Computed values

OTi6 in P-31m, r2SCAN-optimized geometry by DFT (PBEsol) -> product ρλ of resistivity and mean free path (constant mean free path, along a) 26.1 ×10⁻¹⁶ Ω m², product ρλ of resistivity and mean free path (constant mean free path, along c) 12.4 ×10⁻¹⁶ Ω m², product ρλ of resistivity and mean free path (constant mean free path, from the conductivity's mean over directions) 19.1 ×10⁻¹⁶ Ω m²
YMoC2 in Pnma, r2SCAN structure, axes b < a < c by DFT (r2SCAN) -> product ρλ of resistivity and mean free path (constant mean free path, along a) 28.2 ×10⁻¹⁶ Ω m², product ρλ of resistivity and mean free path (constant mean free path, along b) 16.7 ×10⁻¹⁶ Ω m², product ρλ of resistivity and mean free path (constant mean free path, along c) 20.4 ×10⁻¹⁶ Ω m², product ρλ of resistivity and mean free path (constant mean free path, from the conductivity's mean over directions) 20.8 ×10⁻¹⁶ Ω m²
Heusler Pd2ScAl in Fm-3m by DFT (r2SCAN) (remark: not checked against measurements; the lattice has imaginary phonons at 295 K in one or more functionals) -> product ρλ of resistivity and mean free path (constant mean free path) 9.62 ×10⁻¹⁶ Ω m²
GeRuTi in Ima2, geometry optimized at the r²SCAN level, axis convention c < a < b by DFT (PBEsol) -> product ρλ of resistivity and mean free path (constant mean free path, along a) 23.2 ×10⁻¹⁶ Ω m², product ρλ of resistivity and mean free path (constant mean free path, along b) 78.8 ×10⁻¹⁶ Ω m², product ρλ of resistivity and mean free path (constant mean free path, along c) 58.5 ×10⁻¹⁶ Ω m², product ρλ of resistivity and mean free path (constant mean free path, from the conductivity's mean over directions) 41.1 ×10⁻¹⁶ Ω m²
Sc4NCl6 in Pbam, r2SCAN structure, axes c < a < b by LAK -> product ρλ of resistivity and mean free path (constant mean free path, along a) 483 ×10⁻¹⁶ Ω m², product ρλ of resistivity and mean free path (constant mean free path, along b) 490 ×10⁻¹⁶ Ω m², product ρλ of resistivity and mean free path (constant mean free path, along c) 16.4 ×10⁻¹⁶ Ω m², product ρλ of resistivity and mean free path (constant mean free path, from the conductivity's mean over directions) 46.2 ×10⁻¹⁶ Ω m²
Au2In2Sr in Pnma, DFT-r2SCAN optimised structure, b_0 < a_0 < c_0 by hybrid DFT (HSE06) -> product ρλ of resistivity and mean free path (constant mean free path, along a) 23.7 ×10⁻¹⁶ Ω m², product ρλ of resistivity and mean free path (constant mean free path, along b) 14.6 ×10⁻¹⁶ Ω m², product ρλ of resistivity and mean free path (constant mean free path, along c) 28.3 ×10⁻¹⁶ Ω m², product ρλ of resistivity and mean free path (constant mean free path, from the conductivity's mean over directions) 20.6 ×10⁻¹⁶ Ω m²
AgCdSb in F-43m, r2SCAN-optimized geometry by DFT (PBEsol) (remark: without dispersion, so weakly bound layers or chains may lie too far apart) -> product ρλ of resistivity and mean free path (constant mean free path) 16.0 ×10⁻¹⁶ Ω m²
Pt3Ga in I4/mcm, r2SCAN structure by DFT (PBEsol) (remark: the lattice has imaginary phonons at 295 K in one or more functionals) -> product ρλ of resistivity and mean free path (constant mean free path, along a) 12.3 ×10⁻¹⁶ Ω m², product ρλ of resistivity and mean free path (constant mean free path, along c) 15.3 ×10⁻¹⁶ Ω m², product ρλ of resistivity and mean free path (constant mean free path, from the conductivity's mean over directions) 13.2 ×10⁻¹⁶ Ω m²
BaSn3 in P63/mmc, r2SCAN structure by DFT (r2SCAN) -> product ρλ of resistivity and mean free path (constant mean free path, along a) 50.2 ×10⁻¹⁶ Ω m², product ρλ of resistivity and mean free path (constant mean free path, along c) 8.49 ×10⁻¹⁶ Ω m², product ρλ of resistivity and mean free path (constant mean free path, from the conductivity's mean over directions) 19.0 ×10⁻¹⁶ Ω m²
Ni2HfGa in Fm-3m, r2SCAN structure by DFT (PBEsol) -> product ρλ of resistivity and mean free path (constant mean free path) 10.0 ×10⁻¹⁶ Ω m²
Al2LiRh in Fm-3m, r2SCAN-optimized geometry by DFT (PBEsol) -> product ρλ of resistivity and mean free path (constant mean free path) 8.36 ×10⁻¹⁶ Ω m²
lanthanum sesquicarbide in I-43d, r2SCAN-optimized geometry by hybrid DFT (HSE06) -> product ρλ of resistivity and mean free path (constant mean free path) 61.2 ×10⁻¹⁶ Ω m²
monoclinic Nb6C5 in C2/m, r2SCAN structure, axes c < a < b by hybrid DFT (HSE06) -> product ρλ of resistivity and mean free path (constant mean free path, from the conductivity's mean over directions) 16.6 ×10⁻¹⁶ Ω m²
BiPd in P63/mmc, r2SCAN-optimized geometry by DFT (PBEsol) -> product ρλ of resistivity and mean free path (constant mean free path, along a) 9.72 ×10⁻¹⁶ Ω m², product ρλ of resistivity and mean free path (constant mean free path, along c) 11.6 ×10⁻¹⁶ Ω m², product ρλ of resistivity and mean free path (constant mean free path, from the conductivity's mean over directions) 10.3 ×10⁻¹⁶ Ω m²
InLi2Pd in F-43m by DFT (PBEsol) (remark: not checked against measurements) -> product ρλ of resistivity and mean free path (constant mean free path) 8.91 ×10⁻¹⁶ Ω m²
La2RhIn8 in P4/mmm, r2SCAN structure by DFT (r2SCAN) -> product ρλ of resistivity and mean free path (constant mean free path, along a) 14.6 ×10⁻¹⁶ Ω m², product ρλ of resistivity and mean free path (constant mean free path, along c) 33.9 ×10⁻¹⁶ Ω m², product ρλ of resistivity and mean free path (constant mean free path, from the conductivity's mean over directions) 18.0 ×10⁻¹⁶ Ω m²